A neutral H interstitial defect in KICl2 [#166] (28 atoms per supercell) was studied in r²SCAN+rVV10, where its cell spin magnetic moment equals 1 Bohr magnetons and its largest single-site spin moment (m_max) equals 0.326 Bohr magnetons.
Within HSE, the intermetallic Pt4Ag(10-11) surface [#166] (film 4.8 angstroms in thickness) is found to have an electronic DOS in a window of about ±0.2 eV centered on the Fermi energy of 0.768 states/eV per atom.
Within GGA-PBEsol, a neutral Pt-site vacancy (site 1 of 2) in intermetallic NbPt3 [#139] (36 atoms per supercell) is found to have an electronic DOS in a window of about ±0.4 eV centered on the Fermi energy of 0.557 states/eV per atom.
CuNiZn2Si [P2/m] was studied in GGA-PBEsol, where its Hill-averaged shear modulus GH equals 71.68 GPa, its E_Hill equals 183.1 GPa, its Γ-point frequency of the computational cell's topmost phonon branch equals 390.7 1/cm, its Poisson's ratio (Voigt–Reuss–Hill average) equals 0.278, its aggregate compressional wave velocity VP equals 5.726 km/s and its polycrystalline transverse sound velocity equals 3.178 km/s.